SnTi4C3Ge2 (P3m1) by DFT (PBE) -> electronic DOS in a window of about ±0.2 eV centered on the Fermi energy 0.537 states/eV per atom
Sn6PAs3 (R-3m), at 2 GPa by DFT (PBE) (remark: doubtful) -> electronic DOS in a window of about ±0.2 eV centered on the Fermi energy 0.299 states/eV per atom
TiMoN2 (P63/mmc), biaxially strained by -1% in the (0001) plane by DFT (PBEsol) -> electronic DOS in a window of about ±0.2 eV centered on the Fermi energy 0.359 states/eV per atom
MoNi (R-3m) by DFT (PBEsol) -> electronic DOS in a window of about ±0.2 eV centered on the Fermi energy 1.213 states/eV per atom, mean magnitude of the group velocity on the Fermi surface 4.183 10⁵ m/s